Simulation summary

crystal  case  theory  remark  result
Cu-terminated θ-CuAl2(211) with a flat, clean surface  cleavage plane chosen to leave the surface layer 0.21 Å above the adjacent (Al) layer, primitive (1×1) cell  PBEsol + Boltzmann transport  the same calculation in r2SCAN missed its lab check on pure metals  diffuseness 1 - p of electron scattering (share of drift momentum lost, 0 if specular) 0.851; added resistivity times thickness per surface of a thick film (averaged over current directions) 12.02 μΩ cm nm; added resistivity times thickness per surface of a thick film (current along [1-1-1]) 11.91 μΩ cm nm; added resistivity times thickness per surface of a thick film (current perpendicular to [1-1-1]) 12.12 μΩ cm nm; diffuseness 1 - p of electron scattering (share of drift momentum lost, 0 if specular) (before relaxation) 0.804; added resistivity times thickness per surface of a thick film (if it were fully diffuse) 14.13 μΩ cm nm
clean, atomically flat fcc Ir(221)  p(1×1) cell  LAK + Boltzmann transport  the same calculation in r2SCAN missed its lab check  diffuseness 1 - p of electron scattering (share of drift momentum lost, 0 if specular) 0.737; added resistivity times thickness per surface of a thick film (averaged over current directions) 4.81 μΩ cm nm; added resistivity times thickness per surface of a thick film (current along [1-10]) 3.54 μΩ cm nm; added resistivity times thickness per surface of a thick film (current along [11-4]) 6.09 μΩ cm nm; diffuseness 1 - p of electron scattering (share of drift momentum lost, 0 if specular) (before relaxation) 0.714; added resistivity times thickness per surface of a thick film (if it were fully diffuse) 6.53 μΩ cm nm
hcp Ru(0001) dosed at random with Ti to 7.9 atoms/nm² and then annealed  mean of 2 realizations, slab cross-section 101 Å²  r2SCAN + Boltzmann transport  this method missed its lab check; the added atoms have clustered; the samples are probably one ordered structure  diffuseness 1 - p of electron scattering (share of drift momentum lost, 0 if specular) 0.750; added resistivity times thickness per surface of a thick film 5.37 μΩ cm nm
aluminum-terminated (0001) surface of P6322 Al₅W, flat and clean  p(1×1) cell  PBEsol with spin–orbit coupling + Boltzmann transport  the same calculation in r2SCAN missed its lab check on pure metals  diffuseness 1 - p of electron scattering (share of drift momentum lost, 0 if specular) 0.007; added resistivity times thickness per surface of a thick film 0.29 μΩ cm nm; diffuseness 1 - p of electron scattering (share of drift momentum lost, 0 if specular) (before relaxation) 0.016; added resistivity times thickness per surface of a thick film (if it were fully diffuse) 40.96 μΩ cm nm
atomic carbon on cubic fluorite CoSi₂(110) at a coverage of one adatom per cell  A = 120 Å² per surface cell  r2SCAN + Boltzmann transport  this method missed its lab check on pure metals; the bare face reconstructs in this cell  diffuseness 1 - p of electron scattering (share of drift momentum lost, 0 if specular) 0.750; added resistivity times thickness per surface of a thick film (averaged over current directions) 13.01 μΩ cm nm; added resistivity times thickness per surface of a thick film (current along [1-10]) 13.04 μΩ cm nm; added resistivity times thickness per surface of a thick film (current along [001]) 13.01 μΩ cm nm; diffuse-scattering cross-section per defect 54.0 Å²; rise in resistivity times thickness over the clean surface's, scaled to one defect per nm² 9.36 μΩ cm nm
C54 TiSi2(001) roughened by 0.75 monolayer of its own atoms on random lattice sites  mean of 2 samples, 157 Å² surface cell, with a the shortest axis and c the longest  LAK + Boltzmann transport  the same calculation in r2SCAN missed its lab check on pure metals; the bare face reconstructs in this cell  diffuseness 1 - p of electron scattering (share of drift momentum lost, 0 if specular) 0.809; added resistivity times thickness per surface of a thick film (averaged over current directions) 13.24 μΩ cm nm; added resistivity times thickness per surface of a thick film (current along [100]) 14.99 μΩ cm nm; added resistivity times thickness per surface of a thick film (current along [010]) 11.47 μΩ cm nm
Al-terminated C2/m CuAl(001) under a thin melt-quenched Al2O3 layer  layer of 51 atoms per nm², mean of 2 samples, cut with its top layer 0.22 Å above the next (Al) layer, termination variant 1, 146 Å² surface cell, cell with β = 125°  r2SCAN + Boltzmann transport  this method missed its lab check on pure metals; a learned potential made the layer; the bare face reconstructs in this cell  diffuseness 1 - p of electron scattering (share of drift momentum lost, 0 if specular) 0.779; added resistivity times thickness per surface of a thick film (averaged over current directions) 18.26 μΩ cm nm; added resistivity times thickness per surface of a thick film (current along [010]) 14.37 μΩ cm nm; added resistivity times thickness per surface of a thick film (current along [100]) 22.14 μΩ cm nm
fcc Cu(100) roughened by a half-monolayer strip of its own atoms between two straight steps  step spacing ≈ 12.6 Å, surface cell area 64 Å²  PBEsol + Boltzmann transport  the same calculation in r2SCAN missed its lab check  diffuseness 1 - p of electron scattering (share of drift momentum lost, 0 if specular) 0.268; added resistivity times thickness per surface of a thick film (averaged over current directions) 3.07 μΩ cm nm; added resistivity times thickness per surface of a thick film (current along [011], parallel to the steps) 1.41 μΩ cm nm; added resistivity times thickness per surface of a thick film (current along [01-1], across the steps) 4.72 μΩ cm nm